r2SCAN+rVV10 run on Mg-Ti co-doped wurtzite AlN with 8.33% Mg and 8.33% Ti on the cation sites, (0001) growth plane, +2% biaxial strain, disorder represented by a single quasi-random Al₄₀Mg₄Ti₄N₄₈ supercell (remark: this method missed its lab check) finished: k_t² = 17.7 %
rev-vdW-DF2 run on one I atom filling a single Sc vacancy 0.2 Å beneath the Al/Sc-terminated (111) facet of Al₃Sc, optimized geometry has I off its nominal site (remark: this method missed its lab check on pure metals) finished: substitution energy of I for Sc (I referenced to gas-phase HI minus ½ H₂, Sc to solid Sc) = 0.48 eV, segregation energy E_seg with respect to the same type of site at a depth of 4.9 Å (negative if this site is favoured) = -4.52 eV